{"compound": "Ru₂Co₂CuAl₅", "space_group": "P4/mmm, no. 123", "system": "(110)-oriented surface, film 8.4 angstroms in thickness", "method": "r²SCAN", "surface energy [J/m2]": 2.12}
{"compound": "Sc₂HfB₆", "space_group": "P6/mmm, no. 191", "system": "neutral Sc vacancy, 27-atom supercell, referenced to the pure elements", "method": "PET-MAD-S 1.6 (machine-learned potential)", "formation energy [eV]": 4.74}
{"compound": "InGa5Te4S2", "space_group": "Cm", "method": "PET-OMAD-S+D3(BJ) (machine-learned potential)", "shear modulus (Hill average) [GPa]": 15.89, "Young's modulus (Hill average) [GPa]": 39.95, "Poisson's ratio (Hill average)": 0.257}
{"compound": "2H-MoSe₂", "space_group": "P6₃/mmc, no. 194", "method": "HSE", "calculated widest gap near the Fermi level [eV]": 1.405, "calculated gap between filled and empty levels [eV]": 1.405, "lab value": "band gap 1.1 eV (2H, bulk, indirect)"}
{"compound": "SrAu₈Ag₃", "space_group": "Cm, no. 8", "system": "Ag-site Zn (next to 3 Ag, 12 Au and 1 Sr), 1 out of 9", "method": "r²SCAN", "density of states within about 0.4 eV of the Fermi level [states/eV per atom]": 0.248}
{"compound": "Ag₄SiSe₄", "space_group": "Cm, no. 8", "system": "(010)-oriented surface, film 13.2 angstroms in thickness", "method": "MACE-MPA-0 (machine-learned potential)", "surface energy [J/m2]": 0.21}
{"compound": "Na₃LaCl₆", "space_group": "R3̄, no. 148", "system": "(101̄0)-oriented surface, film 8.1 angstroms in thickness", "method": "r2SCAN+rVV10", "ionization energy [eV]": 7.06}
{"compound": "IrPdCuGa", "space_group": "F4̄3m, no. 216", "system": "Ga-site Cd, 1 out of 8", "method": "GGA-PBEsol", "density of states within about 0.4 eV of the Fermi level [states/eV per atom]": 0.508}
{"compound": "FeSi₂", "space_group": "P4/mmm, no. 123", "system": "Si-site Re, 1 out of 16", "method": "LDA", "remark": "doubtful: it includes the strain energy of another functional's geometry", "substitution energy [eV]": 2.14}
{"compound": "4H-SiC", "space_group": "P63mc", "system": "As substituting for Si (site 2 of 2), 1 in 16", "method": "GGA-PBEsol", "substitution energy [eV]": 3.47}
{"compound": "Sc₄Ga₃Si", "space_group": "Pmm2, no. 25", "method": "GGA-PBEsol", "density of states within about 0.4 eV of the Fermi level [states/eV per atom]": 0.741}
{"compound": "Ba₃NF₃", "space_group": "P2₁/m, no. 11", "system": "(010)-oriented surface, film 6.0 angstroms in thickness", "method": "HSE", "ionization energy [eV]": 3.60}